crystal	space group	functional	result
tetragonal Ba2Mn3Bi2O2	I4/mmm	r2SCAN	logarithmic derivative of the magnetic moment with respect to volume 0.23; modulus of hydrostatic compression 50.7 GPa
monoclinic Pt2GeO6	C2/m	r²SCAN+rVV10	band gap pressure coefficient 1.2 meV/GPa; computed dE_g/d ln V -0.06 eV; computed hydrostatic deformation potential of the lowest direct gap (dE/d ln V) 0.25 eV; modulus of hydrostatic compression 53.7 GPa